According to r2SCAN, NaLi2VF8 in Cmcm has a magnetic moment of 0.00 μB per atom.